{"formula": "CH3 adsorbed on Si-terminated C54-TiSi2(111) precovered with 3.7 N(CH3)2 per nm²", "case": "1.36 nm² cell", "xc": "rev-vdW-DF2", "shortest bond from adsorbate C to surface Si [Å]": 1.94, "C-H bond length within the adsorbate [Å]": 1.10}
{"formula": "adsorbed CH2CN on Ni–Si-terminated NiSi(010) (lattice constants ordered b < a < c)", "xc": "rev-vdW-DF2", "shortest bond from adsorbate C to surface Si [Å]": 1.92, "shortest bond from adsorbate N to surface Si [Å]": 1.80, "shortest bond from adsorbate N to surface Ni [Å]": 2.05, "C-H bond length within the adsorbate [Å]": 1.10, "C-C bond length within the adsorbate [Å]": 1.48, "C-N bond length within the adsorbate [Å]": 1.31}